First-principles data

When cubic Co2GaZn (Fm-3m) is calculated with HSE06, the V/N is 11.4 Å³ per atom.
Measurements on Al0.5In0.5N (alloy, wurtzite, P63mc) find an optical gap of 2.56 eV (film, sputtered on sapphire, degenerate n-type 10^20-10^21 cm-3, Burstein-Moss shifted). We ran DD-r²SCANH on trigonal AlInN2 (P3m1) and found that its calculated bandgap is 2.41 eV.
When Co2NiSi3P6 (C2) (+2.4% biaxial strain in the (010) plane) is calculated with PBEsol (remark: without LO-TO splitting), the highest Γ-point phonon frequency is 511 cm-1.
We ran PBEsol on tetragonal AuNiP (P4/nmm) and found that its DOS near E_F (about ±0.2 eV) is 0.682 states/eV per atom, its isotropically averaged Drude plasma energy is 5.559 eV, its in-plane Drude plasma frequency is 5.761 eV, its intraband plasma energy for polarisation parallel to the c axis is 5.132 eV, its bulk resistivity × MFP, directional mean is 8.761 10⁻¹⁶ Ω m² and its in-plane ρ_0 × λ (⊥ c) is 8.401 10⁻¹⁶ Ω m².
We ran PET-OMat-S (machine-learned potential) on orthorhombic Pd2Ta (Immm) (remark: without LO-TO splitting) and found that its highest Γ-point phonon frequency is 198 cm-1.
We ran PBEsol on orthorhombic C4MoV3 (Pmm2) and found that its K_0 is 227 GPa.
When cubic Na8OSe3 (Pm-3m) is calculated with PBEsol, the static dielectric constant ε_0 is 9.9.
Experiment gives In0.5Ga0.5As (alloy, F-43m) a thermal conductivity of 0.05 W/(cm K) (polycrystal, lattice part, minimum of the alloy series). When CuAu-I ordered As2GaIn is calculated with r²SCAN, the lowest optical phonon frequency at Γ (imaginary shown as negative) is 70.79 cm-1, the directionally averaged lattice thermal conductivity κ_L at 300 K is 21.34 W/m·K, the in-plane (⊥ c) lattice thermal conductivity at 300 K is 22.31 W/m·K, the c-axis phonon thermal conductivity κ_ph at T = 300 K is 19.39 W/m·K and the Tr(κ_L)/3 at 300 K with zero isotopic mass variance is 21.46 W/m·K.
When Pb3HgSTe3 (R3m) is calculated with PET-MAD-S 1.6 (machine-learned potential) (remark: without LO-TO splitting), the highest Γ-point phonon frequency is 181 cm-1.
When tetragonal CaS4Sr3 (P4/mmm) is calculated with LDA, the K_0 is 60 GPa.
We ran PBEsol on tetragonal Cu2HfZr (P4mm) and found that its lowest optical phonon frequency at Γ (imaginary shown as negative) is 126.1 cm-1.
We ran r²SCAN on trigonal Co4FePd (P3m1) and found that its density ρ is 9.295 g/cc, its mean nearest-neighbour (NN) spacing is 2.461 Å, its unit-cell parameter a is 2.596 Å, its lattice constant c is 12.18 Å and its mean distance d_avg of the 12 nearest atoms from the Pd site is 2.626 Å.
When tetragonal CuHg2InSe4 (I-4) is calculated with SevenNet-l3i5 (machine-learned potential), the C44 is 21.94 GPa, the ν (Hill average) is 0.349, the aggregate compressional wave velocity V_P is 3.228 km s⁻¹, the shear sound speed (polycrystalline) is 1.554 km s⁻¹ and the θ_D from the mean sound velocity is 171.2 K.
We ran HSE06 on Fe2Rh (Fd-3m) and found that its net magnetization is 2.36 μ_B/atom.
When YNiGe2 (Amm2) is calculated with HSE06 (remark: without LO-TO splitting), the highest Γ-point phonon frequency is 345 cm-1.
We ran PET-OMAD-S (machine-learned potential) on tetragonal AlMo2W (P4/mmm) and found that its V/N is 15.2 Å³ per atom.
When Rh3Ag2Sb (P-3m1) (+2.4% biaxial strain in the (0001) plane) is calculated with r²SCAN, the lowest optical phonon frequency at Γ (imaginary shown as negative) is 70.65 cm-1.
When tetragonal HfNi2Si2 (I4/mmm) (at 10 GPa) is calculated with SevenNet-0 (machine-learned potential), the V/N is 12.9 Å³ per atom.
When AgPt2Zn (I-4m2) is calculated with TM, the DOS near E_F (about ±0.2 eV) is 0.543 states/eV per atom and the Fermi velocity averaged over the Fermi surface is 4.734 10⁵ m/s.
When orthorhombic LaTaO4 (lanthanum tantalate) (Cmc2_1) (-2.4% biaxial strain in the (010) plane) is calculated with RS-DDH+SOC, the calculated minimum direct band gap is 5.655 eV.
When orthorhombic CSe2 (carbon diselenide) (Cmce) (at 4.5 GPa) is calculated with HSE06+D3 (remark: doubtful: two programs disagree under rVV10), the unit-cell parameter a is 5.834 Å and the lattice constant b is 5.280 Å.
When tetragonal Al2GeTe (I-42d) is calculated with r²SCAN, the heat of formation is -0.27 eV per atom.
When orthorhombic AlAs4Ga2In (Amm2) (-3% uniaxial strain along [100], other dimensions held) is calculated with PBEsol (remark: without LO-TO splitting), the highest Γ-point phonon frequency is 363 cm-1.
We ran GAM on rhombohedral LaMg2O6Ta (R-3) and found that its V/N is 13.2 Å³ per atom.